Simulation summary

* InGaS2 [P-6m2]: r2SCAN+D3(BJ) directionally averaged hole effective mass (harmonic mean) 0.465 m_e
* Li₂ZnSnS₄ [Pmn2₁, no. 31]: DFT (PBE) directionally averaged hole effective mass (harmonic mean) 0.760 m_e, energy relative to the I-4 phase 5.01 meV/atom